Computed values

Calculations on In2Pt4Pd2B [I4/mmm] with r2SCAN yield an ε1 at 633 nm of -9.4 and an imaginary part of the dielectric function at 633 nm of 27.
Calculations on CuRhTa [Ama2] with r2SCAN yield an ε1 at 633 nm of 16 and an imaginary part of the dielectric function at 633 nm of 20.
Calculations on ZnZrCa [I4/mmm] with r2SCAN yield an ε1 at 633 nm of -6.7 and an imaginary part of the dielectric function at 633 nm of 19.
Calculations on Ru5Sc6Ge [Immm] with r2SCAN yield an ε1 at 633 nm of 0.51 and an imaginary part of the dielectric function at 633 nm of 14.